At the HSE level, an O-vacancy–N complex near the interface of non-crystalline Al₂O₃ on ZnO(112̄0) (z = 0.5 Å into ZnO, with z = 0 at interface 1) (remark: one site in one model; the defect moves or rebonds away from this site; includes a wider rearrangement of the stack; an unsure charge correction; its depth differs with its charge; this method missed its lab check) shows a +5/+3 trap level above the ZnO valence band edge of 0.67 eV.
According to r²SCAN, an O atom (neighbours In at 2.06 Å (which has 5 O), In at 2.17 Å (6 O), In at 2.20 Å (4 O); 2.69 Å from the defect) at an O vacancy with one H 2.8 Å away (charge -1; as H on metal; the missing O was bonded to 4 In; the metals nearest to the vacant site are In at 1.8 Å, In at 2.1 Å, In at 2.1 Å, In at 2.6 Å and In at 3.7 Å) in amorphous-phase In₂O₃ (remark: such values missed their lab check; a learned potential made the glass; it may ionize in a larger cell; metals trap two of the electrons, and in HSE06 such forms are almost never as stable as charge +1) has a ¹⁷O quadrupolar coupling constant C_Q of 3.63 MHz and a quadrupolar asymmetry of 0.02.